We ran r2SCAN, from the optical spectrum on LaMnSi (space group P4/nmm) and found that its plasma energy of the free electrons is 1.31 eV. We ran r2SCAN, from the optical spectrum on CsAu2Sn2 (space group C2/m) and found that its plasma energy of the free electrons is 3.66 eV. We ran r2SCAN, from the optical spectrum on In1 S8 Zr4 (space group R3̄m, No. 166) and found that its plasma energy of the free electrons is 1.90 eV. We ran r2SCAN, from the optical spectrum on Cu9 Mg2 Sr1 (space group P6₃/mmc, No. 194) and found that its plasma energy of the free electrons is 4.74 eV. When In2 O1 Ti6 (space group C2/m, No. 12) is calculated with r2SCAN, from the optical spectrum, the plasma energy of the free electrons is 1.73 eV. We ran r2SCAN+rVV10, from the optical spectrum on In1 S2 Sb1 (space group R3̄m, No. 166) and found that its plasma energy of the free electrons is 4.39 eV. We ran r2SCAN+rVV10, from the optical spectrum on FeB-type ZrGe and found that its plasma energy of the free electrons is 2.51 eV. When Ga1 Mg4 Na1 (space group Pmma, No. 51) is calculated with r2SCAN, from the optical spectrum, the plasma energy of the free electrons is 3.95 eV. When Cu1 Sb3 Sn2 (space group P3m1, No. 156) is calculated with r2SCAN+rVV10, from the optical spectrum, the plasma energy of the free electrons is 4.54 eV. We ran r2SCAN, from the optical spectrum on Ag2 In1 K2 (space group Immm, No. 71) and found that its plasma energy of the free electrons is 4.81 eV. We ran r2SCAN, from the optical spectrum on Nb5 Rh1 (space group Cmmm, No. 65) and found that its plasma energy of the free electrons is 5.79 eV. When Mn1 Rh1 Si1 (space group Pnma, No. 62) is calculated with r2SCAN, from the optical spectrum, the plasma energy of the free electrons is 3.27 eV.